First-principles data

Calculations on cubic perovskite PbTiO3 with PBE yield a direction-averaged hole mass mh (harmonic mean) of 0.449 m_0.

Calculations on Na3V6N11 (P4bm) (pressurized to 2.5 GPa) with PBEsol yield a direction-averaged hole mass mh (harmonic mean) of 1.568 m_0.

With r²SCAN, we obtain for GeBiSbTe4 (R3m) a direction-averaged hole mass mh (harmonic mean) of 0.403 m_0.

With LDA, we obtain for InGa3Se3S (P3m1) a direction-averaged hole mass mh (harmonic mean) of 0.198 m_0.

With PBE, we obtain for Hf3TiO8 (P4/mmm) (remark: doubtful) a direction-averaged hole mass mh (harmonic mean) of 0.654 m_0.

With GFN1-xTB (tight binding), we obtain for SnSi7C8 (Pm) (shear strain of +4.5% between the [010] and [100] directions) a direction-averaged hole mass mh (harmonic mean) of 1.128 m_0, a strain energy of 9.125 meV per atom and a tangential stress of 5.648 GPa.

Calculations on MgGeSn2N4 (C2) (shear strain of +1.5% between the [001] and [010] directions) with PBE yield a direction-averaged hole mass mh (harmonic mean) of 0.837 m_0, a strain energy of 0.350 meV per atom and a tangential stress of 0.494 GPa.

Calculations on BaPbTi2O6 (Pm) ((001)-plane biaxial strain: -1.5%, cell clamped out of plane) with PBEsol yield a direction-averaged hole mass mh (harmonic mean) of 0.578 m_0, a strain energy of 6.926 meV per atom and an average in-plane normal stress (+ tensile, − compressive) of -5.855 GPa.

Calculations on ZnCdGaAl3O8 (R3m) ((0001)-plane biaxial strain: +1.5%, cell clamped out of plane) with LDA yield a direction-averaged hole mass mh (harmonic mean) of 1.607 m_0.

Calculations on Cd4PTe2Br (Pmm2) (ε = +2.4% along [100], all other strain components zero) with GLLB-SC yield a direction-averaged hole mass mh (harmonic mean) of 0.372 m_0.

With r²SCAN, we obtain for Cs2AgSbCl6 double perovskite (Fm-3m) (+2% biaxial strain in the (110) plane, other dimensions held) a direction-averaged hole mass mh (harmonic mean) of 0.432 m_0, a strain energy of 4.065 meV per atom and an average in-plane normal stress (+ tensile, − compressive) of 1.150 GPa.

Calculations on SnSiO4 (C2) with GLLB-SC (remark: doubtful) yield a direction-averaged hole mass mh (harmonic mean) of 8.857 m_0.

Calculations on LiCuIn2Se4 (I-4) ((001) plane strained biaxially by -1%) with PBEsol yield a direction-averaged hole mass mh (harmonic mean) of 0.200 m_0, a strain energy of 0.919 meV per atom and an average in-plane normal stress (+ tensile, − compressive) of -0.510 GPa.

Calculations on HfZrSi2O8 (I-4m2) with r²SCAN yield a direction-averaged hole mass mh (harmonic mean) of 2.361 m_0.

Calculations on Pb2SrP2O8 (R-3m) with PBEsol (remark: doubtful) yield a direction-averaged hole mass mh (harmonic mean) of 2.400 m_0.

Calculations on HfGeSi4N8 (I-4) (uniaxial strain ε = +1% along [001]) with PBEsol (remark: doubtful) yield a direction-averaged hole mass mh (harmonic mean) of 2.259 m_0.

Calculations on LaBiAl2O6 (P42/mcm) with PBEsol yield a direction-averaged hole mass mh (harmonic mean) of 1.028 m_0, a highest Γ-point phonon frequency of the simulation cell of 740.5 cm^-1 and a relative energy E_rel (reference: I-42m ordering) of 2.443 meV per atom.

With PBEsol, we obtain for B12GeC2 (Cm) (remark: doubtful) a direction-averaged hole mass mh (harmonic mean) of 0.691 m_0.

Calculations on rocksalt NaBr with LDA+SOC yield a direction-averaged hole mass mh (harmonic mean) of 0.876 m_0.

With PBEsol+D3, we obtain for SnSi4C5 (I-4m2) (shear strain of +5.4% between the [100] and [001] directions) (remark: doubtful) a direction-averaged hole mass mh (harmonic mean) of 0.687 m_0.

Calculations on Ga2AlAs3 (P3m1) ((0001) plane strained biaxially by +1.2%) with PW91 yield a direction-averaged hole mass mh (harmonic mean) of 0.145 m_0.

With LDA, we obtain for HfZrO4 (P21/m) (remark: doubtful) a direction-averaged hole mass mh (harmonic mean) of 1.404 m_0.

Calculations on ScGa4AlN6 (Cm) with PBE (remark: doubtful) yield a direction-averaged hole mass mh (harmonic mean) of 1.052 m_0.

With PBE+D3(BJ), we obtain for Si2GeN4 (P21/m) (ε = +2% along [010], all other strain components zero) a direction-averaged hole mass mh (harmonic mean) of 1.103 m_0.

With PBEsol, we obtain for TiSi2C3 (P3m1) ((0001) plane strained biaxially by -4.5%) a direction-averaged hole mass mh (harmonic mean) of 0.826 m_0, a strain energy of 70.33 meV per atom and an average in-plane normal stress (+ tensile, − compressive) of -24.22 GPa.

With r²SCAN, we obtain for cubic BaTiO3 ((001)-plane biaxial strain: -4.5%, cell clamped out of plane) (remark: doubtful) a direction-averaged hole mass mh (harmonic mean) of 1.082 m_0.

With PBE, we obtain for Rb4ZrSe4 (P-43m) (remark: doubtful) a direction-averaged hole mass mh (harmonic mean) of 5.165 m_0.

With RPBE, we obtain for Na2TaNbO6 (P4/mmm) (remark: doubtful) a direction-averaged hole mass mh (harmonic mean) of 1.683 m_0.

Calculations on In4Se3S (Cm) ((100) plane strained biaxially by -1.5%) with PBE+D3(BJ) yield a direction-averaged hole mass mh (harmonic mean) of 0.197 m_0, a strain energy of 3.273 meV per atom and an average in-plane normal stress (+ tensile, − compressive) of -1.234 GPa.

With PBEsol+D3(BJ), we obtain for LiInO2 (I41/amd) ((001) plane strained biaxially by +1.5%) (remark: doubtful) a direction-averaged hole mass mh (harmonic mean) of 1.335 m_0.

Calculations on Lu2TaNbO8 (Immm) (-1.2% uniaxial strain along [001]) with r²SCAN yield a direction-averaged hole mass mh (harmonic mean) of 2.331 m_0, a strain energy of 2.297 meV per atom and a tension-positive uniaxial stress of -4.069 GPa.

Calculations on KScZr2O6 (P4/mmm) with PBE (remark: doubtful) yield a direction-averaged hole mass mh (harmonic mean) of 1.294 m_0.